DFT results

ZnHf2C (Cmcm); r²SCAN; modulus of elasticity in shear: 81 GPa; Young modulus: 205 GPa
ScMgNb (P4/nmm); r²SCAN; modulus of elasticity in shear: 35 GPa; Young modulus: 89 GPa
FeMn2V8 (C2/m); r²SCAN; modulus of elasticity in shear: 69 GPa; Young modulus: 175 GPa
ZnBaO2 (P3121); r²SCAN; modulus of elasticity in shear: 37 GPa; Young modulus: 97 GPa
Mg2CaN2 (P-3m1); r²SCAN; modulus of elasticity in shear: 82 GPa; Young modulus: 198 GPa
NaLaC2O6 (Pmc21); r2SCAN+rVV10; modulus of elasticity in shear: 35 GPa; Young modulus: 91 GPa
Sr4As2O (I4/mmm); r2SCAN+rVV10; modulus of elasticity in shear: 37 GPa; Young modulus: 90 GPa
BeYKF6 (P21/m); r²SCAN; modulus of elasticity in shear: 27 GPa; Young modulus: 69 GPa